{"formula": "α-cristobalite SiO2(101) slab bearing 4.9 single silanols (≡Si-OH) per square nanometer of surface", "case": "band of the O-H stretch of weakly hydrogen-bonded OH bonded to Si (the higher in wavenumber of 2 such; 2 modes per cell) at the reacting site before the step O-H* + Ru(EtCp)(dmpd) → O-Ru(EtCp)* + Hdmpd (dmpd = 2,4-dimethylpentadienyl), 1.6 nm² cell", "xc": "r2SCAN+rVV10", "remark": "not checked against measurements", "I_IR per cell (E ⊥ surface) [km/mol]": 8.9}